* Zn2MgO3 (space group #186): DFT-PBEsol min. optical phonon freq. at Γ (imag. as negative) 53.71 1/cm, direction-averaged lattice contribution to the thermal conductivity at 300 K 31.44 W m-1 K-1, lattice thermal conductivity κ⊥ (normal to c) at 300 K 36.20 W m-1 K-1, phonon thermal conductivity along the c-axis at 300 K 21.92 W m-1 K-1, Tr(κL)/3 at 300 K with zero isotopic mass variance 33.98 W m-1 K-1